DFT results

crystal & symmetry & system & functional & remark & result & lab value \\
\hline
Heusler MnPd$_2$In & - & biaxial ε$_∥$ = +1.5%, (001) plane & r2SCAN & - & net spin moment 1.11 μB/atom & - \\
SrVF6 & R-3m & - & r2SCAN & - & largest single-site spin moment (m$_{max}$) 0.841 μ_B & - \\
hexagonal YPdP & No. 194 & - & vdW-DF3-opt2 & - & cell volume per atom 18.6 Å³ per atom & - \\
hexagonal Ti$_2$S & No. 194 & in the Zr$_2$S lattice & HSEsol & - & calculated band gap 0.00 eV & unstrained Ti2S (Pnnm): band gap = 0 eV (metallic, no gap) \\
cubic Rb$_2$SiCl$_6$ & No. 225 & - & HSE06 & - & lattice parameter a 10.03 Å; density 2.713 g/cc; avg. NN distance r$_{NN}$ 2.514 Å & - \\
monoclinic AgBS$_2$ & No. 9 & under an applied pressure of 4 GPa & HSE06 & - & calculated band gap 1.79 eV & - \\
tetragonal CaAuZn$_2$Pb & No. 107 & - & HSE12s & - & cell volume per atom 22.9 Å³ per atom & - \\
tetragonal CaPtIn$_5$ & No. 123 & - & PBEsol & - & lowest ω$_{opt}$(Γ) (< 0 if imaginary) 65.58 1/cm; ρ$_{ph}$(300 K) in the ab plane 13.05 μΩ·cm; phonon contribution to the c-axis resistivity at 300 K 16.18 μΩ·cm; e-ph coupling constant 0.365; mean free path of electrons at 300 K 11.73 nm & - \\
Pb2GeSn & R-3m & - & PET-MAD-S 1.6 (machine-learned potential) & without LO-TO splitting & ω$_{max}$(Γ) 238 1/cm & - \\
δ-GaSe & P63mc & +2% uniaxial strain along [1-100] & r2SCAN+D3(BJ) & - & strain energy per atom 2.841 meV/atom; applied uniaxial stress (σ > 0 for tension) 1.844 GPa & - \\
Cd4Hg2Se2TeS3 & C2 & at 4 GPa & r2SCAN+rVV10 & - & cell volume per atom 26.0 Å³ per atom & - \\
β-Bi$_2$Ti$_4$O$_{11}$ & - & biaxial ε$_∥$ = +2%, (001) plane & AM05 & - & calculated band gap 2.14 eV & unstrained Bi2Ti4O11 (monoclinic, C2/c): optical gap = 3.24 eV (powder, UV-Vis diffuse reflectance) \\
cubic ScTiFe$_4$ & No. 216 & - & r2SCAN+rVV10 & doubtful & cell volume per atom 13.8 Å³ per atom & - \\
orthorhombic CoPtAl$_2$ & No. 26 & - & optPBE-vdW & - & cell volume per atom 14.1 Å³ per atom & - \\
NiAgIn4 & P4/mmm & - & HSE06 & - & cell volume per atom 21.7 Å³ per atom & - \\
cubic Ba$_2$MgH$_6$ & No. 225 & - & r2SCAN & - & low-frequency dielectric constant 14.7 & - \\